Computed values

[GGA-PBEsol] HfNb2MnP2 in Pmn21: V/N = 14.8 Å3/atom
[r2SCAN meta-GGA] TiW3 in C2/m: shortest interatomic distance = 2.696 Å
[PBE+D3(BJ)] MoReS2Se2 in P21/m, two-dimensional structure, layer count 2: cleaving energy = 0.57 J m⁻²
[PET-OMAD-S (machine-learned potential)] ordered Sn0.5Ge0.25Si0.25 in R3m: V/N = 27.7 Å3/atom